Simulation summary

The reaction O-H* + GeH4 → O-GeH3* + H2 on dehydrated amorphous SiO2 with 1.4 free OH groups per nm² and strained, exposed Si atoms (1.45 nm² surface unit cell) was studied in optB88-vdW//r²SCAN+rVV10 (remark: r2SCAN+rVV10 missed its lab check on barriers; one patch of a glass that a learned potential made; the slab has a lower form), where its surface reaction barrier starting from the adsorbed state equals 1.88 eV and its transition-state energy relative to the separated reactants equals 1.46 eV.

The etch step (*Si)SiH(OH)2 + HF(g) + H2O(g) → *SiH + H2O(g) + SiHF(OH)2(g) (HF breaking the last Si-Si back bond, with H2O as the proton's relay) on Si(111), with one H on each top Si atom (1.15 nm² cell) was studied in RPBE//r²SCAN+rVV10 (remark: r2SCAN+rVV10 missed its lab check on barriers; a lower path may exist), where its E(TS) − E(adsorbed state) equals 2.05 eV, its transition-state energy relative to the separated reactants equals 1.47 eV and its activation energy of the reverse reaction, measured from the adsorbed products equals 2.90 eV.